NaLaTe2 (R-3m); GGA-PBEsol (remark: without LO-TO splitting); highest phonon wavenumber at q = 0 (without LO–TO splitting) 154 cm⁻¹
HfNH (F-43m, cubic); PBEsol+U (remark: without LO-TO splitting); highest phonon wavenumber at q = 0 (without LO–TO splitting) 1179 cm⁻¹
Ge3Si11 (R3m, rhombohedral); Tersoff (force field) (remark: without LO-TO splitting); highest phonon wavenumber at q = 0 (without LO–TO splitting) 522 cm⁻¹
TaMo (Imma, orthorhombic); r²SCAN (remark: without LO-TO splitting); highest phonon wavenumber at q = 0 (without LO–TO splitting) 254 cm⁻¹
ScTaIr2 (Cmmm, orthorhombic); GGA-PBEsol (remark: without LO-TO splitting); highest phonon wavenumber at q = 0 (without LO–TO splitting) 279 cm⁻¹
TaRuRhGa (F-43m, cubic), on the lattice of ZrRuRhGa; r²SCAN (remark: without LO-TO splitting); highest phonon wavenumber at q = 0 (without LO–TO splitting) 168 cm⁻¹
SbPO2F6 (P-1); rVV10 (remark: without LO-TO splitting); highest phonon wavenumber at q = 0 (without LO–TO splitting) 1136 cm⁻¹
AlB2P3 (P3m1, trigonal), on the lattice of AlB2As3; GGA-PBEsol (remark: without LO-TO splitting); highest phonon wavenumber at q = 0 (without LO–TO splitting) 667 cm⁻¹
PbSi4C5 (Imm2); GGA-PBEsol (remark: without LO-TO splitting); highest phonon wavenumber at q = 0 (without LO–TO splitting) 867 cm⁻¹
CaMg (Pm-3m, cubic), on the lattice of CaZn; BEEF-vdW (remark: without LO-TO splitting); highest phonon wavenumber at q = 0 (without LO–TO splitting) 259 cm⁻¹
Pb2Sn3HgS6 (Cm, monoclinic); GGA-PBEsol (remark: without LO-TO splitting); highest phonon wavenumber at q = 0 (without LO–TO splitting) 258 cm⁻¹
Ta2V5 (I4/mmm, tetragonal), on the lattice of Ta2Nb5; PET-OMAD-S (machine-learned potential) (remark: without LO-TO splitting); highest phonon wavenumber at q = 0 (without LO–TO splitting) 180 cm⁻¹
TaCoGe (P6_3mc, hexagonal); HSE06 (remark: without LO-TO splitting); highest phonon wavenumber at q = 0 (without LO–TO splitting) 290 cm⁻¹
ordered PdGe0.4Si0.6 (P4/mmm, tetragonal); PET-OMAD-S (machine-learned potential) (remark: without LO-TO splitting); highest phonon wavenumber at q = 0 (without LO–TO splitting) 312 cm⁻¹
AlS (Pnnm, orthorhombic); r²SCAN (remark: without LO-TO splitting); highest phonon wavenumber at q = 0 (without LO–TO splitting) 505 cm⁻¹
YCoF6 (R-3, rhombohedral); GGA-PBEsol (remark: without LO-TO splitting); highest phonon wavenumber at q = 0 (without LO–TO splitting) 612 cm⁻¹
ScNbAl4 (F-43m, cubic); optB88-vdW (remark: without LO-TO splitting); highest phonon wavenumber at q = 0 (without LO–TO splitting) 506 cm⁻¹
HgBe3S3Se (R3m, rhombohedral); B3LYP (remark: without LO-TO splitting); highest phonon wavenumber at q = 0 (without LO–TO splitting) 639 cm⁻¹
ordered NaSn0.5Ge0.5Cl3 (R3, rhombohedral), -1.5% uniaxial strain along [1-100]; GGA-PBEsol (remark: without LO-TO splitting); highest phonon wavenumber at q = 0 (without LO–TO splitting) 267 cm⁻¹
rutile VO2 (P42/mnm), at 2.5 GPa; HSE06 (remark: without LO-TO splitting); highest phonon wavenumber at q = 0 (without LO–TO splitting) 830 cm⁻¹ [expt.: VO2 (low-temperature phase, P21/c) at ambient pressure: highest zone-centre phonon 710 cm⁻¹ (infrared-active, E perpendicular to a_m, infrared spectroscopy)]
Zn5SSe2Te2 (R3m); Stillinger-Weber (force field) (remark: without LO-TO splitting); highest phonon wavenumber at q = 0 (without LO–TO splitting) 417 cm⁻¹
RbK2LaBr6 (R3, rhombohedral); GGA-PBEsol (remark: without LO-TO splitting); highest phonon wavenumber at q = 0 (without LO–TO splitting) 161 cm⁻¹
AgFeSb (P4/nmm, tetragonal); r²SCAN (remark: without LO-TO splitting); highest phonon wavenumber at q = 0 (without LO–TO splitting) 221 cm⁻¹
In5P3As2 (Imm2); GFN1-xTB (tight binding) (remark: without LO-TO splitting); highest phonon wavenumber at q = 0 (without LO–TO splitting) 343 cm⁻¹
Ni8AgAu (P2/m, monoclinic); r²SCAN (remark: without LO-TO splitting); highest phonon wavenumber at q = 0 (without LO–TO splitting) 298 cm⁻¹
L10 VPt, +4.5% biaxial strain in the (100) plane, other dimensions held; LDA (remark: without LO-TO splitting); highest phonon wavenumber at q = 0 (without LO–TO splitting) 162 cm⁻¹
PtSeTe (C2/m, monoclinic); PET-OMat-S (machine-learned potential) (remark: without LO-TO splitting); highest phonon wavenumber at q = 0 (without LO–TO splitting) 203 cm⁻¹
NaAg3HfS4 (P-43m); MACE-MPA-0 (machine-learned potential) (remark: without LO-TO splitting); highest phonon wavenumber at q = 0 (without LO–TO splitting) 356 cm⁻¹
HgZnSSe (P3m1), +2% biaxial strain in the (0001) plane; r²SCAN (remark: without LO-TO splitting); highest phonon wavenumber at q = 0 (without LO–TO splitting) 267 cm⁻¹
BaHgSbH (P4/nmm, tetragonal); r²SCAN (remark: without LO-TO splitting); highest phonon wavenumber at q = 0 (without LO–TO splitting) 708 cm⁻¹
ordered Sr0.75Ca0.25O (Cmmm, orthorhombic); rigid-ion Morse (force field) (remark: without LO-TO splitting); highest phonon wavenumber at q = 0 (without LO–TO splitting) 503 cm⁻¹
Pb6S2Se3Te (C2/m, monoclinic); GGA-PBEsol (remark: without LO-TO splitting); highest phonon wavenumber at q = 0 (without LO–TO splitting) 178 cm⁻¹